Calculated properties

At the DFT-r2SCAN level, ordered Zr0.5Ti0.5Nb7 (Cmmm, No. 65) shows a mean Bader effective charge Q_B of Zr of 0.76 e, a mean Bader effective charge Q_B of Ti of 0.89 e and a mean Bader effective charge Q_B of Nb of -0.12 e.
At the r²SCAN+U level, Cs4Ni3F10 (Cmce) shows a mean Bader effective charge Q_B of Cs of 0.92 e, a mean Bader effective charge Q_B of Ni of 1.46 e and a mean Bader effective charge Q_B of F of -0.81 e.
According to DFT-r2SCAN, Ba2Co4Ge3As (Amm2, No. 38) has a mean Bader effective charge Q_B of Ba of 1.29 e, a mean Bader effective charge Q_B of Co of 0.00 e, a mean Bader effective charge Q_B of Ge of -0.58 e and a mean Bader effective charge Q_B of As of -0.83 e.
At the r²SCAN+U level, SrNi2Sn2O7 (I4/mmm, No. 139) shows a mean Bader effective charge Q_B of Sr of 1.66 e, a mean Bader effective charge Q_B of Ni of 1.30 e, a mean Bader effective charge Q_B of Sn of 2.61 e and a mean Bader effective charge Q_B of O of -1.35 e.
At the r²SCAN+rVV10 level, La10Ga5Br4 (I4/mcm) shows a mean Bader effective charge Q_B of La of 1.14 e, a mean Bader effective charge Q_B of Ga of -1.64 e and a mean Bader effective charge Q_B of Br of -0.80 e.
According to DFT-r2SCAN, Ca5CuIn4 (P4/mmm, No. 123) has a mean Bader effective charge Q_B of Ca of 1.30 e, a mean Bader effective charge Q_B of Cu of -1.37 e and a mean Bader effective charge Q_B of In of -1.29 e.
According to DFT-r2SCAN, ordered Ba0.5Sr1.5Sn (Pmc21, No. 26) has a mean Bader effective charge Q_B of Ba of 1.15 e, a mean Bader effective charge Q_B of Sr of 1.28 e and a mean Bader effective charge Q_B of Sn of -2.49 e.
At the r²SCAN+rVV10 level, Li2CeSnCl8 (P-1, No. 2) shows a mean Bader effective charge Q_B of Li of 0.90 e, a mean Bader effective charge Q_B of Ce of 2.20 e, a mean Bader effective charge Q_B of Sn of 1.41 e and a mean Bader effective charge Q_B of Cl of -0.68 e.
According to DFT-r2SCAN, Gd5Si3 (P63/mcm) has a mean Bader effective charge Q_B of Gd of 1.26 e and a mean Bader effective charge Q_B of Si of -2.10 e.
According to DFT-r2SCAN, HfTaGe (Pnma, No. 62) has a mean Bader effective charge Q_B of Hf of 1.37 e, a mean Bader effective charge Q_B of Ta of 0.25 e and a mean Bader effective charge Q_B of Ge of -1.63 e.
According to DFT-r2SCAN, NaCeClF4 (C2/m) has a mean Bader effective charge Q_B of Na of 0.92 e, a mean Bader effective charge Q_B of Ce of 2.57 e, a mean Bader effective charge Q_B of Cl of -0.58 e and a mean Bader effective charge Q_B of F of -0.73 e.
According to r²SCAN+rVV10, Cs2Lu2Sb2S (I4/mmm, No. 139) has a mean Bader effective charge Q_B of Cs of 0.71 e, a mean Bader effective charge Q_B of Lu of 1.72 e, a mean Bader effective charge Q_B of Sb of -1.69 e and a mean Bader effective charge Q_B of S of -1.48 e.
At the r²SCAN+rVV10 level, C5H6ClNO5 (P-1, No. 2) shows a mean Bader effective charge Q_B of C of 0.34 e, a mean Bader effective charge Q_B of H of 0.29 e, a mean Bader effective charge Q_B of O of -1.08 e, a mean Bader effective charge Q_B of N of -1.34 e and a mean Bader effective charge Q_B of Cl of 3.32 e.
At the DFT-r2SCAN level, Pt12CuIn3 (P4/mmm, No. 123) shows a mean Bader effective charge Q_B of Pt of -0.33 e, a mean Bader effective charge Q_B of Cu of 0.51 e and a mean Bader effective charge Q_B of In of 1.16 e.
At the r²SCAN+rVV10 level, C18H22NiO14 (P-1, No. 2) shows a mean Bader effective charge Q_B of Ni of 1.37 e, a mean Bader effective charge Q_B of H of 0.33 e, a mean Bader effective charge Q_B of C of 0.48 e and a mean Bader effective charge Q_B of O of -1.24 e.
At the DFT-r2SCAN level, Cs3Y(PO4)2 (P21, No. 4) shows a mean Bader effective charge Q_B of Cs of 0.88 e, a mean Bader effective charge Q_B of Y of 2.31 e, a mean Bader effective charge Q_B of P of 3.86 e and a mean Bader effective charge Q_B of O of -1.58 e.
At the DFT-r2SCAN level, Na2Sc2Bi2O (I4/mmm, No. 139) shows a mean Bader effective charge Q_B of Na of 0.82 e, a mean Bader effective charge Q_B of Sc of 1.64 e, a mean Bader effective charge Q_B of Bi of -1.72 e and a mean Bader effective charge Q_B of O of -1.49 e.
At the r²SCAN+rVV10 level, KAg3TiS4 (P-43m, No. 215) shows a mean Bader effective charge Q_B of K of 0.85 e, a mean Bader effective charge Q_B of Ag of 0.38 e, a mean Bader effective charge Q_B of Ti of 1.74 e and a mean Bader effective charge Q_B of S of -0.93 e.
According to r²SCAN+rVV10, C6H15BaO13P3 (P-1, No. 2) has a mean Bader effective charge Q_B of Ba of 1.73 e, a mean Bader effective charge Q_B of H of 0.53 e, a mean Bader effective charge Q_B of C of -0.35 e, a mean Bader effective charge Q_B of P of 3.68 e and a mean Bader effective charge Q_B of O of -1.43 e.
At the DFT-r2SCAN level, Ca2Rh4ZnSn3 (P-4m2) shows a mean Bader effective charge Q_B of Ca of 1.45 e, a mean Bader effective charge Q_B of Rh of -0.97 e, a mean Bader effective charge Q_B of Zn of 0.21 e and a mean Bader effective charge Q_B of Sn of 0.25 e.
At the DFT-r2SCAN level, CsZnRuF6 (Imma, No. 74) shows a mean Bader effective charge Q_B of Cs of 0.95 e, a mean Bader effective charge Q_B of Zn of 1.54 e, a mean Bader effective charge Q_B of Ru of 1.81 e and a mean Bader effective charge Q_B of F of -0.72 e.
At the r²SCAN+U level, K2NpCl7 (C2/c, No. 15) shows a mean Bader effective charge Q_B of K of 0.89 e, a mean Bader effective charge Q_B of Np of 2.45 e and a mean Bader effective charge Q_B of Cl of -0.60 e.
According to DFT-r2SCAN, Ba3Au4In4 (Immm, No. 71) has a mean Bader effective charge Q_B of Ba of 1.26 e, a mean Bader effective charge Q_B of Au of -1.14 e and a mean Bader effective charge Q_B of In of 0.20 e.
At the r²SCAN+rVV10 level, Halon 1301 (CBrF3) (P21/c, No. 14) shows a mean Bader effective charge Q_B of C of 2.01 e, a mean Bader effective charge Q_B of Br of 0.00 e and a mean Bader effective charge Q_B of F of -0.67 e.
At the DFT-r2SCAN level, Ca2TaPt4Ga3 (P-4m2) shows a mean Bader effective charge Q_B of Ca of 1.44 e, a mean Bader effective charge Q_B of Ta of 1.34 e, a mean Bader effective charge Q_B of Pt of -1.33 e and a mean Bader effective charge Q_B of Ga of 0.37 e.
According to DFT-r2SCAN, Ba4SrIn2 (R-3m, No. 166) has a mean Bader effective charge Q_B of Ba of 0.89 e, a mean Bader effective charge Q_B of Sr of 1.09 e and a mean Bader effective charge Q_B of In of -2.32 e.
According to r²SCAN+rVV10, Sr4BiI5 (C2/m, No. 12) has a mean Bader effective charge Q_B of Sr of 1.49 e, a mean Bader effective charge Q_B of Bi of -1.95 e and a mean Bader effective charge Q_B of I of -0.80 e.
According to r²SCAN+rVV10, RuCl2F5 (P-1) has a mean Bader effective charge Q_B of Ru of 2.44 e, a mean Bader effective charge Q_B of Cl of 0.11 e and a mean Bader effective charge Q_B of F of -0.53 e.
According to r²SCAN+rVV10, C12H21CuN2Si (P-1, No. 2) has a mean Bader effective charge Q_B of N of -1.57 e, a mean Bader effective charge Q_B of H of 0.02 e, a mean Bader effective charge Q_B of Cu of 0.51 e, a mean Bader effective charge Q_B of Si of 3.04 e and a mean Bader effective charge Q_B of C of -0.07 e.
At the DFT-r2SCAN level, KIrV2O8 (C2/m, No. 12) shows a mean Bader effective charge Q_B of K of 0.91 e, a mean Bader effective charge Q_B of Ir of 2.26 e, a mean Bader effective charge Q_B of V of 2.24 e and a mean Bader effective charge Q_B of O of -0.96 e.
At the DFT-r2SCAN level, SrPdCd2 (Cmcm) shows a mean Bader effective charge Q_B of Sr of 1.35 e, a mean Bader effective charge Q_B of Pd of -0.94 e and a mean Bader effective charge Q_B of Cd of -0.21 e.
At the r²SCAN+U+rVV10 level, Tl2AgCrI6 (R3, No. 146) shows a mean Bader effective charge Q_B of Tl of 0.62 e, a mean Bader effective charge Q_B of Ag of 0.31 e, a mean Bader effective charge Q_B of Cr of 1.25 e and a mean Bader effective charge Q_B of I of -0.47 e.